DFT results

Formula; Space group; System; Method; Remark; Result
Ge-I; -; substitutional Cu atom, at the measured lattice, charge -2, spin 1/2, about Cs symmetry, nucleus: Ge with 4 Ge at 2.45 to 2.46 Å, 4.1 Å from the atom with the most spin, mean of 2 alike; DD-PBE0 on HSE06 geometries; "probably depends on the cell's size; sensitive to the k-mesh; the isotropic part lacks core polarization"; "⁷³Ge isotropic HF parameter a -5.70 MHz; b(⁷³Ge) (hyperfine tensor with A∥ = a + 2b) -1.77 MHz"
WO3; P2_1/c, no. 14; vanadium dopant on a W site; r2SCAN with HSE06 band edges; this method missed its lab check on levels; "zero-phonon line (ZPL) for electron capture at q = 0 2.28 eV; relaxation energy for electron capture in charge state 0 0.44 eV; mean phonon energy ħω for electron capture at q = 0 53 meV; classical energy barrier to non-radiative electron capture by the defect in charge state 0 1.94 eV; 300 K emission peak width (FWHM) for capture of a CBM electron by the 0 charge state 0.41 eV"
ZB InP; -; Rh dopant on an In site, charge +2, atom: P with 1 Rh at 2.27 Å and 3 In at 2.65 Å, 2.3 Å from the defect; r2SCAN ΔSCF; "such values missed their lab check, which had only other elements; one k-point can split like atoms by about 0.3 eV"; P 2p initial-state CLS vs. defect-free bulk 1.19 eV
reaction Ni(dmap)2(g) + 3 SiH2I2(g) → NiSi(s) + 2 SiI3OCH(CH2N(CH3)2)(CH3)(g) + 3 H2(g); -; dmap: 1-dimethylamino-2-propoxide; RPBE//rev-vdW-DF2; this method missed its lab check, putting depositions too far uphill; "ΔE_elec of reaction -2.98 eV; reaction free energy ΔG(T = 200 °C, p_i = 1 bar for each gas) -3.37 eV; reaction free energy ΔG(T = 300 °C, p_i = 1 bar for each gas) -3.45 eV; reaction free energy ΔG(T = 400 °C, p_i = 1 bar for each gas) -3.53 eV"
α-quartz GeO2; P3_121, no. 152; vacancy–Hf complex (V_O–Hf_Ge), charge +1, spin 1/2, about C1 symmetry, nucleus: O with 2 Ge at 1.74 to 1.75 Å, 3.36 Å from the atom with the most spin; r2SCAN on HSE06 geometries; this charge is never the stable one; "electric quadrupole interaction constant eQV_zz/h of O-17 -7.22 MHz; integrated spin magnetization in the atom's Voronoi volume 0.012 electrons"
a-Ga-Zn-O (cation ratio Ga:Zn = 2:1); -; "O atom (bonded to 2 Ga and 1 Zn; 2.58 Å from the defect) at an O vacancy holding two H (charge 0; as two H on metals; the missing O was bonded to 2 Ga and 1 Zn; nearest metals Ga at 1.7 Å, Zn at 1.8 Å, Ga at 2.1 Å, Ga at 3.0 Å and Ga at 3.3 Å)"; r2SCAN; "such values missed their lab check; a learned potential made the glass"; "¹⁷O quadrupole coupling constant (C_Q) 5.53 MHz; electric field gradient asymmetry parameter 0.40"
hexagonal La2O3; P-3m1; N on O's site next to Si on La's site, in its lowest form at each charge; DD-r2SCAN; not checked against measurements; "relaxation volume for q = -2, E_F at the VBM 6.9 Å^3; Ω_rel for q = -2 with E_F at the conduction-band minimum 6.0 Å^3; strain derivative of the defect formation energy, dE_f/dε, for biaxial tension in the (001) plane, q = -2, E_F at the VBM -59 meV/%; dE_f/dε for uniaxial stress ∥ [100] (ε > 0 in tension, q = -2, E_F = E_VBM, min. over orientations) -24 meV/%; max ∂E_form/∂ε for [100] uniaxial stress, tension positive, maximum taken over orientations, charge state q = -2, ε_F = VBM -2 meV/%"
4H-SiC; P63mc; F on C's site next to vanadium (V, which isn't a vacancy) on Si's site, 4H polytype, charge +3, spin 1/2, on the quasi-cubic site of C and the quasi-cubic site of Si, about C1 symmetry, nucleus: C with 3 Si at 1.86 to 1.92 Å and 1 V at 1.89 Å, 1.89 Å from the atom with the most spin; PBEsol on HSE06 geometries; -; "¹³C isotropic hyperfine parameter a_iso -11.4 MHz; anisotropic ¹³C HFC A_aniso (A∥ = A_iso + 2A_aniso) -1.09 MHz; integrated spin magnetization in the atom's Voronoi volume -0.020 electrons"
Mo; Im-3m, no. 229; Mg_Mo-N_i pair, 108-site supercell, 3.51 Å apart, sharing 2 host neighbours, N beside 6 Mo; r2SCAN; -; "relaxation volume difference ΔΩ_rel (pair minus sum of isolated defects) 0.0 Å^3; max. displacement of a matrix atom 0.37 Å; q_Bader(Mg) 1.51 e; shortest magnesium-molybdenum distance 2.77 Å; off-centre shift of magnesium relative to its lattice site 0.01 Å; q_Bader(N) -1.52 e"
monoclinic ZrO2; P21/c; N on O's site next to Sc on Zr's site, charge +1, spin 1/2, on the O site with 3 Zr at a mean 2.09 Å, about C1 symmetry, nucleus: Zr with 7 O at 2.04 to 2.29 Å, 3.11 Å from the atom with the most spin; HSE06; "the isotropic part is numerically unsure by about 3 MHz; the isotropic part lacks core polarization"; isotropic component of the ⁹¹Zr hyperfine tensor -18.2 MHz
Si3H8* + I* → SiH3SiH2SiH2* + HI* step on Si-terminated MoSi2(112) (tetragonal phase) at 5.6 nm⁻² I precoverage; -; 1.24 nm² cell; RPBE//rev-vdW-DF2; "not checked against measurements; the surface itself rearranges; the layer rearranges into a higher form than its reference, and a lower one may exist; the search may have missed a lower arrangement of the layer"; ΔE_r (each adsorbed species calculated separately) 0.77 eV
hydroxylated m-HfO2(-111) slab with 2.3 singly coordinated and 2.3 bridge-bonded OH groups per nm² of surface; -; "C atom (in C5H12CuSi; bonded to H, C, Si and Cu) of the adsorbed product of the step O-H* + Cu(hfac)(vtms) → O-Cu(vtms)* + Hhfac (vtms = vinyltrimethylsilane), coverage 0.76 per nm²"; PBEsol ΔSCF on r2SCAN+rVV10 geometries; "its lab check passed, but had no case like this; the product may have lower forms; less sure, as electrons probably drifted into a level that the hole pulls down"; C 1s core ionization energy (relative to the vacuum level of the surface with no adsorbate, calibrated using one experimental peak) 289.45 eV
a-Ga-Zn-O (cation ratio Ga:Zn = 1:1); -; "O atom (bonded to 3 Ga; 2.56 Å from the defect) at interstitial H (charge -1; as H on metal; nearest metals Zn at 1.7 Å, Ga at 1.8 Å, Zn at 2.6 Å, Ga at 2.7 Å and Zn at 2.7 Å)"; r2SCAN; "such values missed their lab check; a learned potential made the glass; usually not the lowest form at this charge"; "¹⁷O quadrupole coupling constant (C_Q) 5.23 MHz; electric field gradient asymmetry parameter 0.30"
a-In-Zn-O (cation ratio In:Zn = 2:1); -; In atom (bonded to 6 O at 2.09 to 2.30 Å), defect-free, quenched sample 6; LAK on r2SCAN geometries; "such values missed their lab check, which had only other elements; a learned potential made the glass"; ¹¹⁵In quadrupolar coupling constant C_Q -132 MHz
Co(CH2CHCH2)(CO)3* → Co(CH2CHCH2)(CO)2* + CO* step on a mixed Co/Si-terminated CoSi(100) slab carrying 2.6 co-adsorbed N(CH3)2 per nm²; -; 1.56 nm² cell; optB88-vdW//rev-vdW-DF2; "the same calculation in rev-vdW-DF2 missed its lab check on clean surfaces' barriers; the clean surface's value is doubtful"; ΔE_TS relative to the clean surface (gas-phase reference for both) 0.17 eV
a free-standing (010) film of 5 cation layers cut from monoclinic (P21/c) Hf0.5Zr0.5O2; -; Hf and Zr in alternate planes, bare; r2SCAN+rVV10; not checked against measurements; "average cation Bader charge in cation layer 1 from the surface (averaged over both surfaces) 2.62 e; average cation Bader charge in cation layer 2 from the surface (averaged over both surfaces) 2.65 e; average cation Bader charge in cation layer 3 from the surface (averaged over both surfaces) 2.66 e"